Computed values

crystal & space group & method & bulk elastic modulus [GPa] \\
\hline
CaMgO$_8$S$_2$ & No. 164 & MACE-MPA-0+D3(BJ) (machine-learned potential) & 73 \\
platinum palladium telluride (PtPd$_2$Te$_6$) & No. 148 & PET-MAD-S 1.6 (machine-learned potential) & 41 \\
Y4RuNi3 & P4/mmm & PET-OMat-S (machine-learned potential) & 87 \\
BaInBi4 & F-43m & HSE06 & 40 \\
MgCu$_4$Bi intermetallic & No. 216 & HISS & 87 \\
Co$_6$Pd intermetallic & No. 164 & PBEsol & 236 \\
AcCsSSe & No. 160 & MACE-MPA-0 (machine-learned potential) & 25 \\
LaPSb$_5$Y$_5$ & No. 8 & PET-OMat-S (machine-learned potential) & 59 \\
hafnium tantalum vanadium carbide (Hf$_2$Ta$_3$VC$_6$) & No. 12 & PET-OMat-S (machine-learned potential) & 267 \\
ordered Mg$_{0.5}$Hg$_{0.25}$Zn$_{0.25}$Se$_{0.5}$S$_{0.5}$ & No. 5 & r2SCAN & 58 \\
strontium hafnium lead oxide (Sr$_2$HfPbO$_6$) & No. 14 & SevenNet-0+D3(BJ) (machine-learned potential) & 132 \\
barium calcium cobalt nitride (BaCaCoN$_2$) & No. 12 & PBEsol & 60 \\
Sc3Sb2S & P-3m1 & PBEsol & 81 \\
WMo$_2$Al intermetallic & No. 131 & PET-OMAD-S (machine-learned potential) & 235 \\
MgHfNi intermetallic & No. 189 & SevenNet-0 (machine-learned potential) & 110 \\
AsGaInN & No. 8 & PBEsol & 88 \\